Calculated properties

- BaAg<sub>2</sub>ZrBr<sub>8</sub> in P-1: r2SCAN+rVV10 E<sub>f</sub> -1.4 eV atom⁻¹
- TlBa<sub>2</sub>InO<sub>5</sub> in Ima2: r2SCAN E<sub>f</sub> -2.1 eV atom⁻¹
- PrCoSi in P4/nmm: r2SCAN E<sub>f</sub> -0.6 eV atom⁻¹
- Sr<sub>3</sub>As in R-3m: r2SCAN+rVV10 E<sub>f</sub> -0.8 eV atom⁻¹